initially bare Ir(100), after adsorbing 13.6 H per nm², removal of one surface atom as Ir(g), 1.18 nm² cell by RPBE//r2SCAN+rVV10 (remark: not checked against measurements; an upper bound) => ΔE_rem (minimum over sites found, any ligands supplied by the surface) 7.43 eV
hydroxylated MgO(111), with 13.1 bridging OH per nm², after replacing 3.3 OH per nm² by Cl, removal of one surface atom as MgCl2(g), 0.92 nm² cell by rev-vdW-DF2//r2SCAN+rVV10 (remark: not checked against measurements; an upper bound) => ΔE_rem (minimum over sites found, any ligands supplied by the surface) 5.16 eV
Cl-covered Al(110) at a coverage of 8.9 Cl atoms/nm², starting from the clean surface, removal of one surface atom as AlCl(g), 0.90 nm² cell by rev-vdW-DF2//r2SCAN+rVV10 (remark: not checked against measurements; a rebuilt layer, which a real surface needn't reach; an upper bound) => ΔE_rem (minimum over sites found, any ligands supplied by the surface) 1.86 eV
rearranged form of amorphous SiO2 with free OH, after adsorbing 0.7 HF per nm², removal of one surface atom as H2O(g), 1.45 nm² cell by rev-vdW-DF2//r2SCAN+rVV10 (remark: not checked against measurements; a rebuilt layer, which a real surface needn't reach; an upper bound; one patch of a glass that a learned potential made) => ΔE_rem (minimum over sites found, any ligands supplied by the surface) 1.84 eV